[PBEsol] a single Pb adatom on Pd(111): minimum adatom–Pd distance in the ground-state adsorption geometry = 2.66 Å, vertical distance above the outermost atom of the clean surface, at the minimum-energy site = 2.13 Å, atoms-in-molecules (AIM) charge at the lowest-energy site = 0.62 e, magnitude of the adatom's Hirshfeld magnetic moment (spin only) at the lowest-energy site = 0.00 μB, hcp-hollow energy minus fcc-hollow energy = -0.025 eV